DFT results

Q: What does r2SCAN give for Be on Ta's site in amorphous Ta2O5 (mean over sites) (remark: the same calculation in HSE06 failed its lab check; a learned potential made the glass)?
A: The (-2/-1) level relative to the valence band maximum is 1.75 eV, the (-3/-2) level relative to the valence band maximum is 0.78 eV and the (-3/-1) level relative to the valence band maximum is 1.26 eV.

Task: estimate the r2SCAN+rVV10 result for amorphous Ta62Zr27Si6Ba5 oxide (remark: a learned potential made the glass; this method failed its lab check; its conductivities tend to be low).
Answer: κAF at 600 K 0.803 W m⁻¹ K⁻¹